Simulation summary

electron-impact cracking of IrCl2(NH2) gas to IrCl2⁺ + NH2 + 2e⁻; B2GP-PLYP-D3(BJ)//ωB97X-D3(BJ) (remark: not checked against measurements); thermochemical threshold energy at 0 K: 12.74 eV
IrSi [Pnma], antisite disorder, long-range order parameter 0.50, where 1 is ordered and 0 random, atoms at rest, averaged over directions; PBEsol + Kubo-Greenwood (remark: not checked against measurements; the true value may be far higher, owing to localization; part may come from the host's own distortion; the lattice partly rebuilt itself on relaxing; a cell changed shape, which a film might not allow; not fully relaxed); residual resistivity: 306 μΩ cm
amorphous Al2O3 with 7.2×10¹⁴ OH/cm², MoO2Cl2 adsorbed on a full inhibitor layer of butyltrihydroxysilane (bound by Si(nBu)(OH)3 + OH* → SiC4H11O3* + H2O; 3.6 per nm²), 1.11 nm² periodic slab model; r2SCAN+rVV10 (remark: one patch of a glass that a learned potential made; the slab has a lower form); shortest distance from the molecule's Mo to an inhibitor's O: 2.22 Å; height of the precursor's Mo above the undisturbed layer's top heavy atom: -2.5 Å; net Bader charge of the adsorbed molecule: -0.11 e
Si-Ge bond breaking by OH⁻(aq) in SiGe modeled as a Si(SiH3)2(OH)-GeH3 cluster, 3 more waters included explicitly, 1 mol dm⁻³ etchant, proceeds directly with no adduct; LC-ωPBE-D3(BJ)/SMD//B3LYP-D4 (remark: this method missed its lab check); Gibbs energy of the reactant complex relative to the separated reactants (25 °C): -12.9 kJ/mol; Gibbs energy of the first transition state relative to the separated reactants (Si-O forms and Si-Ge breaks, 25 °C): 48.4 kJ/mol; Gibbs energy of the intermediate relative to the separated reactants (with the bond broken and a new group on the center, 25 °C): 3.1 kJ/mol; Gibbs energy of the second transition state relative to the separated reactants (H transfer, 25 °C): 14.4 kJ/mol; Gibbs energy of the product complex relative to the separated reactants (25 °C): -70.3 kJ/mol